niobium monosulfide (NbS) [Fm-3m]
functional: LDA (VWN)
DOS within ~0.2 eV of EF: 0.933 states/eV per atom
⟨vF⟩: 6.995 10⁵ m/s

IrPt2PdSi4 (iridium platinum palladium silicide) [Pm], (010) in-plane biaxial strain of -1%
functional: DFT-LDA
DOS within ~0.2 eV of EF: 0.226 states/eV per atom
ΔE vs. the undeformed cell: 1.938 meV per atom
mean biaxial stress (tension positive): -2.412 GPa

intermetallic Co5Ag3 [Pmm2]
functional: GGA-PBEsol
DOS within ~0.2 eV of EF: 1.077 states/eV per atom
spin polarisation near the Fermi level: -70.37 %
max. atomic spin moment ms: 1.729 μ_B

Cr2FeGaN (chromium iron gallium nitride) [P4/mmm], (001) in-plane biaxial strain of -1.2%
functional: rMS-RPBEl
DOS within ~0.2 eV of EF: 0.600 states/eV per atom
spin polarisation near the Fermi level: -29.20 %
max. atomic spin moment ms: 1.712 μ_B

Au2In2Sb (gold indium antimonide) [P3m1]
functional: revTPSS
DOS within ~0.2 eV of EF: 0.402 states/eV per atom

intermetallic MnCo4Ga3 [P4/mmm]
functional: GGA-PBEsol
DOS within ~0.2 eV of EF: 0.582 states/eV per atom
spin polarisation near the Fermi level: 48.19 %
max. atomic spin moment ms: 2.788 μ_B

In4SSe5 [C2/m]
functional: r2SCAN-L
DOS within ~0.2 eV of EF: 0.088 states/eV per atom

Re3Ge (rhenium germanide) [Pm-3n]
functional: HSE06 hybrid DFT
DOS within ~0.2 eV of EF: 0.827 states/eV per atom

Mn3B4 (manganese boride) [Immm], pressurized to 4 GPa
functional: GGA-PBEsol
DOS within ~0.2 eV of EF: 0.626 states/eV per atom
spin polarisation near the Fermi level: 17.79 %
max. atomic spin moment ms: 1.579 μ_B
experiment: Mn3B4 (orthorhombic, Immm) at ambient pressure: ordered moment 2.92 μB (for Mn, 4.2 K, Mn I site)

intermetallic Ir3Ni5 [Cmmm]
functional: r2SCAN meta-GGA
DOS within ~0.2 eV of EF: 1.320 states/eV per atom

Hf2TaS2Se4 [P3m1]
functional: r2SCAN+rVV10
DOS within ~0.2 eV of EF: 0.289 states/eV per atom

CaIr2Al7 [I4/mmm]
functional: rev-vdW-DF2
DOS within ~0.2 eV of EF: 0.496 states/eV per atom

Ti2V2Si2C [Cm]
functional: GGA-PBEsol
DOS within ~0.2 eV of EF: 0.662 states/eV per atom

intermetallic Mg2CuAl [P6_3/mmc]
functional: DFT-LDA
DOS within ~0.2 eV of EF: 0.294 states/eV per atom

intermetallic TiNi4Cu5 [P4/mmm]
functional: GGA-PBEsol
DOS within ~0.2 eV of EF: 1.154 states/eV per atom

intermetallic Ag2Al3 [I4/mmm], in the Cu2Al3 lattice
functional: GGA-PBEsol
DOS within ~0.2 eV of EF: 0.357 states/eV per atom

La4O3 (lanthanum oxide) [I4/mmm]
functional: AM05
DOS within ~0.2 eV of EF: 0.673 states/eV per atom

SnPt2SSe5 [P3m1], -3.6% (0001) biaxial strain, out-of-plane dimension fixed
functional: rev-vdW-DF2
DOS within ~0.2 eV of EF: 0.122 states/eV per atom
ΔE vs. the undeformed cell: 37.64 meV per atom
mean biaxial stress (tension positive): -8.138 GPa

In3Ga2P2Bi3 [R3m]
functional: r2SCAN meta-GGA
DOS within ~0.2 eV of EF: 0.116 states/eV per atom

Ti2WAl2 [C2/m], -1.2% biaxial strain in the (001) plane
functional: rSCAN
DOS within ~0.2 eV of EF: 0.622 states/eV per atom

L12 Fe3Ga [Pm-3m]
functional: WC
DOS within ~0.2 eV of EF: 0.586 states/eV per atom
⟨vF⟩: 2.541 10⁵ m/s
spin polarisation near the Fermi level: 2.61 %
max. atomic spin moment ms: 2.256 μ_B
magnetocrystalline anisotropy energy (MAE, easy axis positive): 0.000 meV per atom
magnetocrystalline anisotropy energy per unit volume (positive values favor an easy axis): 0.000 MJ/m³
experiment: Fe3Ga (Fm-3m): ordered moment 1.5 μB (for Fe, 298 K, site A)

Sr2Pd3Ag4 [Fmmm]
functional: HSE06 hybrid DFT
DOS within ~0.2 eV of EF: 0.229 states/eV per atom

WMn2Ni [P4/mmm]
functional: r2SCAN-L
DOS within ~0.2 eV of EF: 0.796 states/eV per atom
⟨vF⟩: 3.135 10⁵ m/s
spin polarisation near the Fermi level: -22.79 %
max. atomic spin moment ms: 1.360 μ_B

AlB2-type ZrB2 [P6/mmm], +2% uniaxial strain along [0001]
functional: MS-PBEl
DOS within ~0.2 eV of EF: 0.102 states/eV per atom
ΔE vs. the undeformed cell: 4.588 meV per atom
σ_uniaxial (tensile > 0): 7.316 GPa